Computed values

Crystal & System & Method & Remark & lg(r_net / s⁻¹) per site, competing pathways excluded, T = 150 °C & lg(r_net / s⁻¹) per site, competing pathways excluded, T = 250 °C & lg(r_net / s⁻¹) per site, competing pathways excluded, T = 350 °C & lg(r_net / s⁻¹) per site, competing pathways excluded, T = 450 °C \\
\hline
a-HfO₂ slab with 6.7 surface OH per nm² & reaction ZnEt2 → ZnEt* + Et* (ZnEt2 = diethylzinc), 1.19 nm² supercell, gas pressure 10 Pa & transition-state theory on HSE06-D3(BJ)//r2SCAN+rVV10 & r2SCAN+rVV10 missed its lab check on sticking probabilities; one patch of a glass that a learned potential made; the product can fall back, so it assumes a further step that takes 1 s; with estimated vibrations & -4.9 & -6.5 & -7.7 & -8.6 \\